First-principles data

cubic Co3Pt (Pm-3m, No. 221) was studied in rev-vdW-DF2+SOC, where its net moment equals 1.33 μB/atom.

Within N12, CrHfAs2 (P-3m1) (-1% biaxial strain in the (0001) plane) is found to have a net moment of 0.00 μB/atom.

rhombohedral CaReF6 (R-3, No. 148) (+2% biaxial strain in the (11-20) plane, other dimensions held) was studied in LDA, where its net moment equals 0.38 μB/atom.

Within PBEsol, MnIn (P4/mmm) is found to have a net moment of 1.39 μB/atom.

Within r²SCAN, monoclinic CaMn2Bi2 (P2_1/m, No. 11) (remark: not the ground state) is found to have a net moment of 1.69 μB/atom.

Within PBEsol, hexagonal ZrVAs2 (P6_3mc, No. 186) (remark: not the ground state) is found to have a net moment of 0.22 μB/atom.

tetragonal NbV3Au4 (I4/mmm, No. 139) was studied in r²SCAN, where its net moment equals 0.67 μB/atom.

cubic Ni2SnO4 (Fd-3m, No. 227) was studied in PBEsol+U (remark: not the ground state), where its net moment equals 0.57 μB/atom.